| formula | symmetry | experimental value | functional | result |
|---|---|---|---|---|
| Cu9Al3Ge | P-43m | - | PBEsol | density 7.48 g/cm³; energy above competing phases 24 meV/atom; states at Fermi level 0.19 per eV per atom |
| MgHg2ZnSe4 | I-42m | - | r2SCAN+rVV10 | magnetic moment 0.0 μB/atom |
| Ni2Si | P-62m | Ni2Si (Pnma): plasma energy = 2.4 eV (optical) | r2SCAN, from the Fermi surface | mean plasma frequency 4.02 eV |
| B2O3 | Imm2 | B2O3 (phase not stated): formation enthalpy = -1273.5 kJ/mol (298.15 K) | HSE06 | formation energy -2.4 eV/atom |